Calculated properties

crystal; symmetry; experiment; functional; theoretical band gap [eV]
silica (SiO2); I-4m2, No. 119; SiO2 (amorphous, fused silica): band gap = 8.9 eV; PBE+D3(BJ); 6.7